[r2SCAN] MgCaAuAg (F-43m): mean atomic volume = 21.1 Å^3/atom